At the rev-vdW-DF2 level, subsurface N_i in ScSi(010) (Sc termination) (axes c < a < b, the most weakly bound atom of an adsorbed layer of 10.3 N atoms/nm² (6 per cell), with the others left on the surface, most stable site 2.15 to 4.3 Å deep) (remark: this method missed its lab check on pure metals; a host atom moved far off its site) shows an energy relative to the N adatom of 0.48 eV. At the r²SCAN+rVV10 on rescaled rev-vdW-DF2 geometries level, subsurface N_i in IrSi(011) (Si termination) (b shortest, c longest (b < a < c), N layer of 5.1 nm⁻², 4 per cell, least tightly bound atom in the most stable site between 2.15 and 4.3 Å below the surface, with the others still on the surface) (remark: the same calculation in rev-vdW-DF2 missed its lab check on pure metals; the layer reconstructs the surface, and other reconstructions may be lower; a whole plane shifted sideways, so it may depend on the slab's size; reference state: metastable, as a structure with two adatoms bonded lies lower) shows an energy relative to the N adatom of 0.85 eV. At the RPBE on rescaled rev-vdW-DF2 geometries level, Al/Rh-terminated RhAl(110) with N in a subsurface interstitial position (5.3 N/nm² adlayer (4 per cell), weakest-bound atom placed in its most stable position 2.15 to 4.3 Å beneath the surface, all others adsorbed) (remark: the same calculation in rev-vdW-DF2 missed its lab check on pure metals; reference state: metastable, as a structure with two adatoms bonded lies lower) shows an energy relative to the N adatom of 2.11 eV.